DFT results

the aqueous conversion of [Ti(OH)4(H2O)2]⁻ (octahedral, doublet) to [Ti(OH)4(H2O)]⁻ (trigonal bipyramidal, doublet) (equation balanced using liquid H2O) was studied in ωB97M-V/SMD//B3LYP-D4 with 12 explicit outer waters and a learned potential's vibrations (remark: not checked against measurements; unsure by about 10 kJ/mol), where its Gibbs energy change under standard-state conditions at 25 °C equals 8.0 kJ/mol. Within ωB97M-V//r2SCAN+rVV10, the reaction O-H* + Ta(NMe2)5 → O-Ta(NMe2)4* + HNMe2 (first ligand exchange) on hydroxylated monoclinic HfO<sub>2</sub>(-111) with 2.3 terminal and 2.3 bridging OH/nm² (A = 1.31 nm² per surface cell) (remark: not checked against measurements) is found to have an adsorption energy before reaction (negative if bound) of -1.62 eV, an E(separated products) − E(separated reactants) of -1.21 eV, a reaction energy from separated reactants to separated products, best site found of -2.59 eV, a reaction energy excluding product desorption (separated reactants to adsorbed products) of -2.12 eV and an energy required to desorb the gaseous product of 0.92 eV. Within r2SCAN, the Ge–H complex (Ge<sub>Si</sub>–H<sub>i</sub>) in β-Si<sub>3</sub>N<sub>4</sub> (charge -1, Cs symmetry, atom: the defect's H, with 1 N as neighbours) is found to have an Einstein wavenumber ν̃_E in the stiffest direction with the remaining atoms held fixed of 3428 cm-1, an Einstein wavenumber along the intermediate principal axis (all other atoms fixed) of 1053 cm-1 and a single-atom vibrational frequency in the softest direction with all other atoms frozen of 475 cm-1. gaseous IrCp(C2Me2)(CO) (C2Me2: 2-butyne) was studied in PBE0-D3(BJ), where its dipole moment μ equals 2.87 D, its orbital energy of the HOMO equals -5.84 eV, its computed ΔE<sub>HOMO</sub>-LUMO equals 5.55 eV, its ZPE equals 471.4 kJ/mol, its standard molar entropy at 298 K equals 474 J/(mol K) and its harmonic frequency of the strongest IR band equals 2069 cm-1. the gas-phase ion-pair formation e⁻ + BCl2(NMe3) → BCl2⁻ + NMe3⁺ + e⁻ was studied in r2SCAN-D4//ωB97X-D3(BJ) (remark: not checked against measurements), where its thermodynamic threshold energy at 0 K equals 7.79 eV. O_i in the Mo(110)/a-SiO<sub>2</sub>/Mo(110) stack with 1.8 excess O per nm² (1.4 angstrom from the electrode's outer atomic plane at interface no. 2, 8.9×10¹³ per square centimetre) was studied in r2SCAN (remark: one site in one model; includes a wider rearrangement of the stack; not checked against measurements), where its defect formation energy for electrons exchanged with the electrode Fermi level, with respect to O<sub>2</sub> molecules equals -4.23 eV. Within harmonic transition-state theory on RPBE//rev-vdW-DF2, TaF<sub>3</sub>* → TaF<sub>2</sub>* + F* on the Al-terminated Al<sub>3</sub>Ta(110) surface is found to have a log10(k<sub>f</sub>/s⁻¹) at 200 °C of 10.2, a log10(k<sub>f</sub>/s⁻¹) at 300 °C of 10.7, a log10(k<sub>f</sub>/s⁻¹) at 400 °C of 11.1, a log10 of the reverse rate constant in s⁻¹ at 300 °C, per site at unit coverages of 9.6 and a log10 of the reaction probability per gas-surface collision at 300 °C of 0.0. Within optB88-vdW//rev-vdW-DF2, CH<sub>3</sub>N(ads) → CH<sub>2</sub>N(ads) + H(ads) on HfN(100) with mixed Hf/N termination (remark: the same calculation in rev-vdW-DF2 missed its lab check; the program warned about an electronic state) is found to have a barrier height from the adsorbed reactant to the transition state of 0.49 eV. Within r2SCAN-D4//ωB97X-D3(BJ), the gas-phase dissociative ionization e⁻ + GeCl3(NHMe) → GeCl2(NHMe) + Cl⁺ + 2 e⁻ (remark: not checked against measurements) is found to have a thermodynamic threshold energy at 0 K of 16.72 eV. Within PBE0-D3(BJ), the gas-phase reaction Ti(tBu)(NMe2)3 → Ti(NMe2)3 + tBu is found to have a bond dissociation enthalpy at 298 K of 208.0 kJ/mol and a reaction entropy at a temperature of 298 K and a pressure of 1 bar of 208 J/(mol K). An O atom (bonded to 3 In and 1 Zn at 1.96 to 2.25 Å) in amorphous InGaZnO4 of low density (5.53 g/cm³) (defect-free, quenched sample 7) was studied in r2SCAN with semicore states (remark: such values missed their lab check; a learned potential made the glass), where its NQCC C_Q for ¹⁷O equals 1.51 MHz. Within r2SCAN+rVV10, wurtzite Zn<sub>0.67</sub>Mg<sub>0.33</sub>O with 4.17% of the anions replaced by S (cell and ions relaxed to zero stress, single Zn<sub>32</sub>Mg<sub>16</sub>O<sub>46</sub>S<sub>2</sub> SQS cell) (remark: not checked against measurements) is found to have a static dielectric constant in the c-plane, strain-clamped of 7.41 and a κ<sub>33</sub> (static, fixed strain) of 8.47. Within a collision-limit estimate on ωB97M(2)//PBE0-D3(BJ), the gas-phase reaction Te(NMe2) → Te + NMe2 (remark: not checked against measurements; spin-orbit coupling is treated only roughly) is found to have a log₁₀ of the upper-bound high-pressure-limit rate coefficient in s⁻¹ at 200 °C of -4.9, a log₁₀ of the upper-bound high-pressure-limit rate coefficient in s⁻¹ at 300 °C of -1.1 and a log₁₀ of the upper-bound high-pressure-limit rate coefficient in s⁻¹ at 400 °C of 1.5. The reaction SiH2Cl2(g) → SiHCl2* + H* (dissociative adsorption) at two neighbouring top atoms (bare Si and bare Si) on otherwise H-covered 4H-SiC(0001) (0.98 nm² cell) was studied in r2SCAN+rVV10 (remark: not checked against measurements; its electronic state is in doubt), where its overall reaction energy, from the separated reactants to the product equals -2.79 eV. An isolated [110] nanowire with a diameter of 0.63 nm, made of NiSi<sub>2</sub> [No. 225] (9 atoms per unit cell, composition Ni<sub>3</sub>Si<sub>6</sub>) was studied in RPBE on rescaled r2SCAN geometries (remark: this method missed its lab check on elements' work functions), where its WF equals 4.72 eV. an interstitial Mg atom in normal-density a-SiO<sub>2</sub> generated by bond switching (total charge +2, sample mean over the set of cells) was studied in r2SCAN+rVV10 on r2SCAN geometries (remark: not checked against measurements; the glass is a bond-switching model), where its E<sub>m</sub> for migration 10 Å away from the lowest-energy site equals 1.18 eV. Within LAK, L10 TiIr (after r2SCAN structural relaxation) (remark: the lattice has imaginary phonons at 295 K in one or more functionals) is found to have a G/A (ballistic) across (001) of 1.15 ×10¹⁵ S/m², a G/A (ballistic) across (100) of 0.836 ×10¹⁵ S/m², a G/A (ballistic) across (110) of 0.858 ×10¹⁵ S/m², a G/A (ballistic) across (101) of 1.08 ×10¹⁵ S/m² and a G/A (ballistic) across (111) of 1.03 ×10¹⁵ S/m². gaseous Cu(dmap) (dmap: 1-dimethylamino-2-propoxo) was studied in PBE0-D3(BJ), where its distance from the central Cu to the ligand O atom equals 1.862 Å, its distance from the central Cu to the ligand N atom equals 2.059 Å, its intrinsic atomic orbital (IAO) charge of the central Cu atom equals 0.64 e and its net Bader charge on the Cu center equals 0.57 e. Within r2SCAN on HSE06 geometries, N on O's site in ZrSiO4 [I41/amd] (charge 0, spin 1/2, about Cs symmetry, nucleus: Zr with 7 O at 2.13 to 2.33 Å and 1 N at 2.28 Å, 2.28 Å from the atom with the most spin) is found to have a ⁹¹Zr nuclear quadrupole coupling constant (NQCC) of -22.2 MHz and a Voronoi spin population of the atom of -0.013 electrons. the complexation of [ZrCl<sub>2</sub>(OH)<sub>2</sub>(H<sub>2</sub>O)<sub>2</sub>] by Cl⁻ in water that consumes H⁺ and yields [ZrCl<sub>3</sub>(OH)(H<sub>2</sub>O)<sub>2</sub>] plus H<sub>2</sub>O was studied in ωB97M-V/C-PCM//B3LYP-D4 with no outer waters and a literature proton hydration energy (remark: not checked against measurements, and ωB97M-V/SMD's mean absolute error on binding constants is 8.1 log units), where its log K<sub>eq</sub> at 25 °C equals -0.2. Within PBEsol on rescaled r2SCAN geometries, an isolated [100] nanowire with a diameter of 0.63 nm, made of ZrN [No. 225] (12-atom Zr<sub>6</sub>N<sub>6</sub> repeat unit, axial transport at 300 K) (remark: not checked against measurements) is found to have a ballistic conductance at E − E<sub>F</sub> = -0.2 eV of 3.11 G₀, a ballistic conductance at E − E<sub>F</sub> = -0.1 eV of 3.81 G₀, a ballistic conductance at E − E<sub>F</sub> = +0.1 eV of 4.05 G₀ and a ballistic conductance at E − E<sub>F</sub> = +0.2 eV of 4.77 G₀. Within scalar-relativistic r2SCAN, a single gas-phase pair of neutral Al and Sb atoms (lowest electronic state found, head-on collision, vs. center-of-mass energy) (remark: not checked against measurements; the basis may hold a barely bound electron too tightly) is found to have a minimum interatomic separation R<sub>min</sub> in a collision at 3000 eV of 0.3647 Å. Within LDA, Be-doped rock-salt MgO (4 Be replacing Mg in 16 formula units) (lowest arrangement found, stress-free, space group Pmn21, pseudocubic axes a ≤ b ≤ c) (remark: the same calculation in PBEsol on the r2SCAN+rVV10 structure missed its lab check) is found to have an optical dielectric constant along the a axis of 3.09, a high-frequency relative permittivity ε<sub>∞</sub> in the b direction of 3.09 and an optical-frequency dielectric constant for E ∥ c of 3.10. A Sn substitutional on As in zinc-blende AlAs [No. 216] (in the q = -1 charge state) was studied in r2SCAN, where its Sn off-centering distance d<sub>off</sub> equals 0.00 Å. Within ωB97X-D3(BJ), gaseous Al(iPr)Cl2 (name: dichloro(isopropyl)aluminium) is found to have a distance from central Al to ligand C of 1.939 Å, a distance from central Al to ligand Cl of 2.090 Å, a C–Al–Cl angle of 122 degrees and a Cl–Al–Cl angle of 117 degrees. O trapped at a vacancy of Al in RuAl [Pm-3m] (O next to 2 Al and 2 Ru, one Ru atom moved from its own site to a site of Al, including the vacancy's formation, O taken from H2O with release of H2, removed Al referred to the pure element) was studied in RPBE on rescaled r2SCAN geometries (remark: not checked against measurements), where its dissolution energy neglecting zero-point vibrations equals 4.65 eV and its ZPE-corrected solution energy (ZPE from r2SCAN) equals 4.43 eV. the CCCH<sub>2</sub>CHO adsorbate on W(110) was studied in rev-vdW-DF2 (remark: this method missed its lab check), where its formation energy w.r.t. CH<sub>4</sub>(g) + H<sub>2</sub>O(g) + H<sub>2</sub>(g) equals 2.23 eV. O-deficient, Be-doped monoclinic Hf<sub>0.5</sub>Zr<sub>0.5</sub>O<sub>2</sub> (P21/c), 3.12% of cation sites holding Be and 1.56% of O sites empty for charge neutrality (Zr<sub>16</sub>Hf<sub>15</sub>BeO<sub>63</sub> SQS supercell, one configuration, matched to the polar phase's (111) plane at 0% biaxial strain, own lowest-energy orientation) was studied in LDA (remark: not checked against measurements; the monoclinic phase is strongly distorted), where its computed band gap (counting any defect levels) equals 3.95 eV. K diffusing interstitially in bixbyite In<sub>2</sub>O<sub>3</sub> (path: the lowest for long-range travel, charge +1) was studied in r2SCAN (remark: a rival form or path lies close; not checked against measurements), where its lowest principal value of the elastic dipole difference, saddle point minus orientation-averaged ground state (positive = expansive) equals -1.6 eV, its middle eigenvalue of ΔP = P<sub>saddle</sub> − ⟨P<sub>ground</sub> state⟩, with ⟨ ⟩ the average over orientations (positive for lattice expansion) equals 5.7 eV and its ΔP<sub>max</sub>, largest principal elastic dipole of the transition state after subtracting the orientation-averaged ground-state dipole (positive for dilatation of the crystal) equals 6.3 eV. the gas-phase reaction SiH<sub>2</sub>I<sub>2</sub> + HCOOH → SiHI<sub>2</sub>OCHO + H<sub>2</sub> was studied in transition-state theory with Eckart tunneling on PW6B95-D3(BJ)//ωB97X-D3(BJ) (remark: the same calculation in ωB97M-V missed its lab check on rates), where its log₁₀ of the second-order rate constant (cm³ molecule⁻¹ s⁻¹) in the infinite-pressure limit at 100 °C equals -27.0, its log₁₀ of the second-order rate constant (cm³ molecule⁻¹ s⁻¹) in the infinite-pressure limit at 200 °C equals -24.6, its log₁₀ of the second-order rate constant (cm³ molecule⁻¹ s⁻¹) in the infinite-pressure limit at 300 °C equals -22.9 and its log₁₀ of the second-order rate constant (cm³ molecule⁻¹ s⁻¹) in the infinite-pressure limit at 400 °C equals -21.7. Within r2SCAN+rVV10, a 2-atom Ta cluster on bare AlN(10-10) (remark: this method missed its lab check; reactions weren't searched for, so a lower one may exist) is found to have an energy of a surface-bond-breaking form relative to the ground-state intact form of -0.16 eV. single missing O atom in a stack of amorphous SiO<sub>2</sub> between two TiN(001) electrodes with 1.7 further O atoms per nm² (in amorphous SiO<sub>2</sub>, 3.9 Å from the outermost electrode layer at interface 1, site with 2 Si nearest neighbours, areal density 8.6×10¹³ cm⁻²) was studied in HSE06 (remark: one site in one model), where its defect-to-electrode electron transfer (Bader charge analysis) equals 0.02 and its shortest Si-Si distance across the vacancy equals 2.45 Å.